Computed values

1. tetragonal Ga5P4Sb (space group I-4, #82), neutral point defect O_i, 30-atom simulation cell, with respect to the elemental phases: PBEsol+D3(BJ) (remark: doubtful: it includes the strain energy of another functional's geometry) formation enthalpy -1.5 eV
2. Mo2SSeTe2 (space group Cm), sheet, 2 layers: rVV10 hole effective mass (harmonic mean over directions) 2.174 mₑ
3. tetragonal MgNi2P2 (space group I4/mmm, #139), point defect Pt_Ni, 1/10 substitution: SCAN+rVV10 (remark: doubtful: it includes the strain energy of another functional's geometry) substitution energy E_sub 0.2 eV
4. triclinic Zn4AlIn3N4O4 (space group P1, #1): DFT-PBEsol heat of formation -0.9 eV/atom
5. monoclinic Hf3CuZn8 (space group Cm, #8), neutral point defect v_Zn (site 4 of 4), 36-atom simulation cell, with respect to the elemental phases: DFT-PBEsol (remark: doubtful: it relaxed to a cell whose proportions differ from the given one's by over 8%) formation enthalpy 1.0 eV
6. tetragonal Pt4Ni3Ga (space group I4/mmm, #139), (100)-oriented surface, 5.8 Å thick film: PET-OMat-S (machine-learned potential) surface energy per unit area 1.9 J m-2
7. NbW2MoCo8 (space group P-4m2): r2SCAN+rVV10 DOS within ~0.4 eV of EF 1.037 states/eV per atom, spin polarization near EF -23.09 %, largest local magnetic moment (spin contribution) 1.889 μ_B
8. rhombohedral Sr2RuGa (space group R3m, #160): DFT-HSE06 C33 26.43 GPa, C44 3.43 GPa, Poisson's ratio νH in the Hill approximation 0.341
9. rhombohedral GeSi13 (space group R3m, #160), point defect P_Si (site 2 of 13), P doping level: 7.69%: DFT-PBEsol calculated highest occupied to lowest unoccupied eigenvalue gap 0.000 eV
10. ScV2B6 (space group P6/mmm), Zr substituting for V, 1 in 12: DFT-PBEsol DOS within ~0.4 eV of EF 0.297 states/eV per atom
11. rhombohedral Rh2AgSn4 (space group R-3m, #166), (10-11)-oriented surface, 3.6 Å thick film: DFT-r2SCAN DOS within ~0.2 eV of EF 0.647 states/eV per atom
12. wolframite-type InVO4 (space group P2/c, #13), point defect Nb_V, 1/4 substitution: DFT-r2SCAN lattice parameter along the a axis 4.772 angstrom, b lattice parameter 5.681 angstrom, c-axis lattice parameter 4.994 angstrom, average bond length at the dopant site (6 nearest neighbors) 1.992 angstrom, relative change in mean atomic volume 2.704 %